Simulation summary

Crystal  Case  Functional  Remark  Result
BH₂OC(CF₃)(CHC(CF₃)(O))(ads) → BHOC(CF₃)(CHC(CF₃)(O))(ads) + H(ads) on Rh(211)  -  r2SCAN+rVV10//rev-vdW-DF2  the same calculation in rev-vdW-DF2 missed its lab check; a lower, chelated state may have been missed; the slab's lower magnetic state isn't used  activation energy from the adsorbed reactant 0.24 eV
splitting of surface-bound HCHO into surface-bound CH₂ and O on the molybdenum (110) surface already carrying 2.3 cyclopentadienyl ligands per square nanometer  simulation cell of 1.75 nm² in the surface plane  rev-vdW-DF2  this method missed its lab check on clean surfaces' barriers  activation energy from the adsorbed reactant 0.44 eV; transition-state energy relative to the separately adsorbed products 2.06 eV
reaction HCl* → Cl* + H* on Si-terminated NiSi₂(111) precovered with 9.5 Cl per nm²  simulation cell of 1.15 nm² in the surface plane  r2SCAN+rVV10//rev-vdW-DF2  the same calculation in rev-vdW-DF2 missed its lab check on clean surfaces' barriers; the surface itself rearranges; the layer rearranges into a higher form than its reference, and a lower one may exist  activation energy from the adsorbed reactant 1.39 eV; transition-state energy relative to the separately adsorbed products 1.55 eV; transition-state energy relative to the gas-phase reactant 1.18 eV; transition-state energy relative to that on the clean surface, both referenced to the gas phase 1.11 eV
elementary step N₂O* → N₂* + O* on Cl-covered Ir(111) with 7.8 preadsorbed Cl atoms per nm²  simulation cell of 1.03 nm² in the surface plane  r2SCAN+rVV10//rev-vdW-DF2  the same calculation in rev-vdW-DF2 missed its lab check on clean surfaces' barriers; the layer rearranges into a higher form than its reference, and a lower one may exist; the search may have missed a lower arrangement of the layer  activation energy from the adsorbed reactant 0.44 eV; transition-state energy relative to the separately adsorbed products 2.20 eV; transition-state energy relative to the gas-phase reactant 0.22 eV
the reaction Hf(CH2)(CH3)Cp2* → Hf(CH3)Cp2* + CH2* on Si-terminated HfSi(210) (axes b < c < a)  -  rev-vdW-DF2  this method missed its lab check  activation energy from the adsorbed reactant 0.93 eV
surface reaction SiN(CH₃)₂_ads → N(CH₃)₂_ads + Si_ads on CoSi₂(110) terminated by both Co and Si atoms  -  r2SCAN+rVV10//rev-vdW-DF2  the same calculation in rev-vdW-DF2 missed its lab check  activation energy from the adsorbed reactant 1.17 eV
step Ru(acac)2(CO)₂* → Ru(acac)2(CO)* + CO* on the (0001) face of ruthenium precovered by 12.6 Si atoms per nm²  1.59 nm² cell, acac: acetylacetonate  r2SCAN+rVV10//rev-vdW-DF2  the same calculation in rev-vdW-DF2 missed its lab check on clean surfaces' barriers; the surface itself rearranges; an adsorbed state may be short-lived; the layer has a lower arrangement that the search missed; the search may have missed a lower arrangement of the layer; DFT didn't follow the whole path  activation energy from the adsorbed reactant 1.11 eV
SiI_ads → I_ads + Si_ads step on the Si-terminated Mo₅Si₃(110) surface  -  optB88-vdW//rev-vdW-DF2  the same calculation in rev-vdW-DF2 missed its lab check; an earlier saddle may be higher  activation energy from the adsorbed reactant 0.08 eV
elementary step SiH₃N(CH₃)₂* → N(CH₃)₂* + SiH₃* on the Si-terminated tetragonal MoSi₂(112) slab bearing 8.1 Cl per nm²  simulation cell of 1.24 nm² in the surface plane  rev-vdW-DF2  this method missed its lab check on clean surfaces' barriers; the surface itself rearranges; the layer has a lower arrangement that the search missed; the layer rearranges into a higher form than its reference, and a lower one may exist; may include a further rebuilding of the surface  activation energy from the adsorbed reactant 3.14 eV
reaction Ru(Me-amd)2(CO)2* → Ru(CH3NC(CH3)NCH2)(Me-amd)(CO)2* + H* on Ru/Si-terminated CsCl-type RuSi(110)  Me-amd: N,N'-dimethylacetamidinate  RPBE//rev-vdW-DF2  the barrier may be too low, as DFT didn't follow the whole path; the reactant is unbound in this method, so this means little  activation energy from the adsorbed reactant 1.31 eV
the reaction Al(acac)I* → Al(acac)* + I* on Al/Cu-terminated θ-CuAl2(101)  acac: acetylacetonate  r2SCAN+rVV10//rev-vdW-DF2  the same calculation in rev-vdW-DF2 missed its lab check  activation energy from the adsorbed reactant 0.32 eV
reaction (Cp)* → CHCHCHCHCH* on Al-terminated Ni2Al3(10-11)  -  optB88-vdW//rev-vdW-DF2  the same calculation in rev-vdW-DF2 missed its lab check  activation energy from the adsorbed reactant 1.63 eV
the reaction SiHCH3* → CH3* + SiH* on Sc/Si-terminated ScSi(010) (axes c < a < b)  -  optB88-vdW//rev-vdW-DF2  the same calculation in rev-vdW-DF2 missed its lab check  activation energy from the adsorbed reactant 0.52 eV
bond scission in Mo(NH₂)I₄* to give MoI₄* and NH₂* on a β-Mo₂N(001) slab terminated by Mo and N atoms  -  RPBE//rev-vdW-DF2  close to its periodic image, so may depend on the cell's size; only an estimate, as no saddle converged; a reactant or product has no intact minimum; further bonds break past the saddle  activation energy from the adsorbed reactant 0.77 eV
reaction AlCpI2* → AlI2* + (Cp)* on Al-terminated NiAl(100)  -  r2SCAN+rVV10//rev-vdW-DF2  the same calculation in rev-vdW-DF2 missed its lab check; an adsorbate's ring lies on the surface, and has nearly left its metal; the top lies below the separated reactants or products  activation energy from the adsorbed reactant -0.02 eV
the reaction RhCl(CO)2* → RhCl(CO)* + CO* on Al/Rh-terminated RhAl(110) precovered with 15.8 Al per nm²  1.01 nm² cell  optB88-vdW//rev-vdW-DF2  the same calculation in rev-vdW-DF2 missed its lab check on clean surfaces' barriers; the surface itself rearranges; a bond is so stretched that an adsorbate may be little more than its pieces; an adsorbed state may be short-lived; it may split as it lands; the barrier may be far too high, as the path may not begin at the reactant's lowest pose; the saddle has no imaginary mode on a rigid slab  activation energy from the adsorbed reactant 0.14 eV
Ru(CH₃CH(CH₂)CH₃)F₄* → Ru(CH₃C(CH₂)CH₃)F₄* + H* on the Al/Ru-terminated RuAl(110) surface  -  r2SCAN+rVV10//rev-vdW-DF2  the same calculation in rev-vdW-DF2 missed its lab check; the slab's lower magnetic state isn't used  activation energy from the adsorbed reactant 0.85 eV
F-transfer step from adsorbed PF₂O to the Co(0001) surface, PF₂O* → PFO* + F*  -  r2SCAN+rVV10//rev-vdW-DF2  the same calculation in rev-vdW-DF2 missed its lab check  activation energy from the adsorbed reactant 1.13 eV
dissociation of adsorbed SiFI₂ into adsorbed SiFI and I on Si/Ti-terminated C54 TiSi₂(131) (a < b < c setting)  -  RPBE//rev-vdW-DF2  -  activation energy from the adsorbed reactant 0.06 eV
the reaction CH3CCH* → CH3CC* + H* on Hf/N-terminated HfN(100)  -  rev-vdW-DF2  this method missed its lab check  activation energy from the adsorbed reactant 0.90 eV; transition-state energy relative to the gas-phase reactant -0.75 eV
reaction Sc(N(CH3)2)3* → Sc(N(CH3)2)2* + N(CH3)2* on Al/Sc-terminated Al3Sc(111) precovered with 3.4 N(CH3)2 per nm²  simulation cell of 2.03 nm² in the surface plane  RPBE//rev-vdW-DF2  the layer rearranges into a higher form than its reference, and a lower one may exist; an adsorbed state may be short-lived; the reactant is unbound in this method, so this means little  activation energy from the adsorbed reactant 0.54 eV
the reaction SiH2Cl* → SiH2* + Cl* on Si/Ti-terminated Ti5Si3(0001)  -  rev-vdW-DF2  this method missed its lab check; the program warned about an electronic state; the barrier may be too low, as DFT didn't follow the whole path  activation energy from the adsorbed reactant 0.42 eV
SiH₃Cl* → SiH₃* + Cl* on Si-terminated Mo₃Si(110) with 8.9 Cl nm⁻² preadsorbed  simulation cell of 1.35 nm² in the surface plane  optB88-vdW//rev-vdW-DF2  the same calculation in rev-vdW-DF2 missed its lab check on clean surfaces' barriers; the saddle has no imaginary mode on a rigid slab; the layer rearranges into a higher form than its reference, and a lower one may exist; DFT didn't follow the whole path  activation energy from the adsorbed reactant 2.91 eV; transition-state energy relative to the gas-phase reactant 2.62 eV
H–N bond cleavage in adsorbed NH on Pt(111), leaving H* and N*  -  rev-vdW-DF2  this method missed its lab check  activation energy from the adsorbed reactant 1.31 eV
NH₃* → NH₂* + H* on Al/Cu-terminated η2-CuAl(001) (axes b < c < a)  -  r2SCAN+rVV10//rev-vdW-DF2  the same calculation in rev-vdW-DF2 missed its lab check  activation energy from the adsorbed reactant 1.20 eV; transition-state energy relative to the gas-phase reactant -0.05 eV